Simulation summary

r2SCAN+rVV10 predicts that molybdenum ditelluride (0001) (P63/mmc) covered by potassium selenide (111) (Fm-3m) has an interface separation energy of 0.230 J/m2, a shortest nearest-neighbor distance across the interface of 3.43 Å and a dipole-induced potential shift at the interface of -0.956 eV. r2SCAN+rVV10 predicts that magnesium oxide (100) (Fm-3m) covered by Ag3Sn(001) (Pmmn) (remark: this method failed a lab check: work of separation) has an interface separation energy of 0.584 J/m2. r2SCAN+rVV10 gives P4/nmm NaMgAs(001) on P42/mnm SnO2(100) an interface separation energy of 0.655 J/m2, a shortest nearest-neighbor distance across the interface of 2.27 Å and a dipole-induced potential shift at the interface of -2.65 eV. r2SCAN+rVV10 predicts that tantalum nitride (100) (Fm-3m) covered by Cu3Sn(001) (Pmmn) has an interface separation energy of 1.36 J/m2, a shortest nearest-neighbor distance across the interface of 2.27 Å and a work function difference (Cu3Sn minus TaN) of 1.52 eV. r2SCAN+rVV10 gives magnesium germanium phosphide (110) (I-42d) covered by Ca3VN3(001) (Cmcm) an interface separation energy of 1.80 J/m2, a shortest nearest-neighbor distance across the interface of 2.24 Å and a dipole-induced potential shift at the interface of -1.82 eV. r2SCAN+rVV10 gives strontium metavanadate (100) (Pnma) covered by GST124(0001) (R-3m) an interface separation energy of 0.186 J/m2, a shortest nearest-neighbor distance across the interface of 2.85 Å and a dipole-induced potential shift at the interface of -1.70 eV. r2SCAN+rVV10 predicts that C2/m Nb2Se(100) on Fm-3m Cu(100), fit 3 has an interface separation energy of 2.33 J/m2, a shortest nearest-neighbor distance across the interface of 2.38 Å and a work function difference (Nb2Se minus Cu) of -0.603 eV. r2SCAN+rVV10 gives SrTiN2(001) (P4/nmm) covered by lanthanum oxide (0001) (P-3m1) an interface separation energy of 0.702 J/m2, a shortest nearest-neighbor distance across the interface of 2.47 Å and a dipole-induced potential shift at the interface of 1.22 eV.